First-principles data

amorphous InGaZnO4 of low density (5.53 g/cm³), O atom (of a hydroxyl; neighbours In at 2.09 Å (which has 5 O), In at 2.18 Å (5 O); H at 0.968 Å; 0.97 Å from the defect) at interstitial H (charge +1; as a hydroxyl; nearest metals In at 2.5 Å, In at 2.6 Å, Ga at 2.9 Å, In at 3.2 Å and In at 3.5 Å), 1 eV broadening, energy scale calibrated to ZnO's measured peak
functional: r2SCAN with a full core hole
remark: not checked against measurements; a learned potential made the glass
oxygen K-edge photoabsorption cross section at peak 1 of 3: 1.34 Mb
O K-edge absorption cross section at the 2nd of 3 peaks: 0.76 Mb
peak absorption cross section σ_peak at the oxygen K edge (3rd peak out of 3): 0.59 Mb

amorphous GaZnO_x (Ga/Zn = 5/1), O atom (neighbours Ga at 1.85 Å (which has 5 O), Ga at 1.86 Å (5 O), Zn at 1.99 Å (4 O)), quenched, defect-free, sample ID 1, 1 eV broadening applied, energy calibrant: measured ZnO peak
functional: LAK with a full core hole on r2SCAN geometries
remark: not checked against measurements; a learned potential made the glass
oxygen K-edge photoabsorption cross section at peak 1 of 4: 0.90 Mb
O K-edge absorption cross section at the 2nd of 4 peaks: 0.85 Mb
peak absorption cross section σ_peak at the oxygen K edge (3rd peak out of 4): 0.87 Mb
absolute height of the 4th of 4 oxygen K-edge XAS peaks: 0.45 Mb